transition-state theory on ωB97M-V//r2SCAN+rVV10 gives the reaction Si2H6(g) + H* → Si2H5* + H2(g) (exchange with a surface group; the molecule's Si atom gives one of its own H atoms to the leaving group, and takes the surface's) at a surface Si atom at a step's edge on H-terminated Si(001)-(2×1) with nonrebonded SB steps (surface supercell of 4.73 nm²) (remark: not checked against measurements) a log10[k(800 °C)/s⁻¹], starting from the adsorbed state of 3.5 and a log10[k(1000 °C)/s⁻¹], starting from the adsorbed state of 5.2.
transition-state theory on HSE06-D3(BJ)//r2SCAN+rVV10 gives the reaction SiH2Cl2(g) → SiH2Cl* + Cl* (dissociative adsorption) at the two atoms of one dimer (bare Si and bare Si) on H-terminated Si(001)-(2×1) apart from the reaction site, with one subsurface As atom directly below the reaction site (surface supercell of 2.36 nm²) (remark: r2SCAN+rVV10 missed its lab check on barriers; a barrierless path may exist) a log10[k(800 °C)/s⁻¹], starting from the adsorbed state of 10.4 and a log10[k(1000 °C)/s⁻¹], starting from the adsorbed state of 10.6.
transition-state theory on rev-vdW-DF2//r2SCAN+rVV10 predicts that the reaction Cl* + H* → HCl(g) (recombinative desorption) at the two atoms of one dimer (Si-Cl and Si-H) on H-terminated Si(001)-(2×1) apart from the reaction site, with one subsurface Sb atom directly below the reaction site (surface supercell of 2.36 nm²) (remark: r2SCAN+rVV10 missed its lab check on barriers) has a log₁₀ of the first-order rate constant for barrier crossing at 400 °C, in s⁻¹ of -0.1, a log₁₀ of the first-order rate constant for barrier crossing at 600 °C, in s⁻¹ of 3.0, a log₁₀ of the first-order rate constant for barrier crossing at 800 °C, in s⁻¹ of 5.0 and a log₁₀ of the first-order rate constant for barrier crossing at 1000 °C, in s⁻¹ of 6.4.
transition-state theory on RPBE//r2SCAN+rVV10 gives the reaction GaCl3(g) → GaCl2* + Cl* (dissociative adsorption; GaCl2 goes to the P atom and Cl to the In atom) at the two atoms of one dimer (bare In and bare P) on bare InP (001) slab with a mixed-dimer 2×4 reconstruction (surface supercell of 2.77 nm²) (remark: r2SCAN+rVV10 missed its lab check on barriers; the saddle may be that of another motion) a log10[k(400 °C)/s⁻¹], starting from the adsorbed state of 10.7, a log10[k(550 °C)/s⁻¹], starting from the adsorbed state of 11.1 and a log10[k(700 °C)/s⁻¹], starting from the adsorbed state of 11.4.
transition-state theory on HSE06-D3(BJ)//r2SCAN+rVV10 with a ωB97M-V cluster correction gives the etch step (*Ge)SiCl3 + *Ge-Cl → *Ge-*Ge + SiCl4(g), where the two that stay were already bonded before the step (SiCl4 leaving, with a neighbour's Cl; once the site has reacted with 2 HCl) on Si0.5Ge0.5(100)-(2×1):Cl (one Cl per dimer atom) (scission of the 2.43 Å bond at the Si with starting bonds Si-Cl 2.03, 2.03, 2.04 Å and Si-Ge 2.43 Å, in-plane cell area 1.22 nm²) (remark: r2SCAN+rVV10 missed its lab check on barriers; includes the strain of a crowded layer; one random arrangement of the alloy) a base-10 logarithm of the rate constant k (s⁻¹) for crossing the activation barrier at 25 °C of -9.4, a base-10 logarithm of the rate constant k (s⁻¹) for crossing the activation barrier at 250 °C of 0.3 and a base-10 logarithm of the rate constant k (s⁻¹) for crossing the activation barrier at 600 °C of 5.4.
transition-state theory on HSE06-D3(BJ)//r2SCAN+rVV10 with a CCSD(T) cluster correction predicts that the etch step (*N)SiF3 + HF(g) + H2O(g) → *NH + H2O(g) + SiF4(g) (HF breaking the last Si-N back bond, with H2O as the proton's relay; once the site has reacted with 2 HF) on β-Si3N4(0001) with a mixed termination of 6.0 OH nm⁻² and 6.0 NH nm⁻² (in-plane cell area of 1.50 nm²) (remark: r2SCAN+rVV10 missed its lab check on barriers; the surface is metastable, as it has a lower form) has a log base 10 of the per-second reaction rate constant of the adsorbed species at 25 °C of -12.4, a log base 10 of the per-second reaction rate constant of the adsorbed species at 250 °C of -2.2 and a log base 10 of the per-second reaction rate constant of the adsorbed species at 600 °C of 3.3.
transition-state theory on ωB97M-V//r2SCAN+rVV10 gives the reaction C2H5* → H* + C2H4(g) (β-hydride elimination; the group's β H atom goes to a surface Ga atom that is two bonds from its site) at two bonded surface atoms (Ga-C2H5 and N-H) on otherwise clean GaN(10-10) surface (surface supercell of 1.32 nm²) (remark: not checked against measurements; the products lie above the transition state) a log₁₀ of the first-order rate constant for barrier crossing at 700 °C, in s⁻¹ of 5.1, a log₁₀ of the first-order rate constant for barrier crossing at 900 °C, in s⁻¹ of 6.5 and a log₁₀ of the first-order rate constant for barrier crossing at 1100 °C, in s⁻¹ of 7.5.
transition-state theory on rev-vdW-DF2//r2SCAN+rVV10 gives the reaction O-H* + GaEt3 → O-GaEt2* + C2H6 (first ligand exchange) on hydroxylated wurtzite ZnO(0001), with 5.6 bridging OH per nm² (1.08 nm² cell) (remark: r2SCAN+rVV10 missed its lab check on barriers; the polar slab has an unscreened field) a base-10 logarithm of the rate constant (s⁻¹) at 100 °C, with an intermediate as the initial state of 1.3, a base-10 logarithm of the rate constant (s⁻¹) at 200 °C, with an intermediate as the initial state of 3.7, a base-10 logarithm of the rate constant (s⁻¹) at 300 °C, with an intermediate as the initial state of 5.3 and a base-10 logarithm of the rate constant (s⁻¹) at 400 °C, with an intermediate as the initial state of 6.4.